Computed values

* KTeF5 (space group Pbcm): r2SCAN+rVV10 shear modulus 11 GPa, Young's modulus 28 GPa
* TeS2 (space group No. 5): r2SCAN+D4 shear modulus 10 GPa, Young's modulus 25 GPa
* ordered ZnSb0.5As0.5 (space group No. 19): r2SCAN+rVV10 shear modulus 38 GPa, Young's modulus 96 GPa
* Co3Pt (space group No. 187): r²SCAN shear modulus 101 GPa, Young's modulus 263 GPa
* VPd5 (space group No. 65): GGA-PBEsol shear modulus 79 GPa, Young's modulus 210 GPa
* Mn3O2(OH)2 (space group I213): r2SCAN+U shear modulus 16 GPa, Young's modulus 44 GPa
* B2O2S (space group No. 8): r2SCAN+rVV10 shear modulus 11 GPa, Young's modulus 27 GPa
* RbCr4O8 (space group I4/m): r2SCAN+U shear modulus 62 GPa, Young's modulus 164 GPa
* CrCu11 (space group No. 13): r²SCAN shear modulus 54 GPa, Young's modulus 144 GPa
* Y2Ru2Al (space group Immm): r²SCAN shear modulus 34 GPa, Young's modulus 92 GPa
* Fe20TiO32 (space group No. 155): r2SCAN+U shear modulus 64 GPa, Young's modulus 170 GPa
* Pd2Te (space group No. 62): r²SCAN shear modulus 16 GPa, Young's modulus 47 GPa